First-principles data

When a Pt substitutional on Ge in zincblende Ge0.5Si0.5 in No. 216 is calculated with r2SCAN with HSE06 band edges (remark: unreliable, as a larger cell changes the relaxation energy greatly), the ⟨ħω⟩ (h⁺ capture, initial q = -1) is 34 meV. When N in an interstitial position in elemental silicon is calculated with HSE06 (remark: a lower state may be missing; unreliable, as a larger cell changes the relaxation energy greatly; this method missed its lab check on levels), the average phonon energy ⟨ħω⟩ for electron trapping at a defect of charge +1 is 24 meV.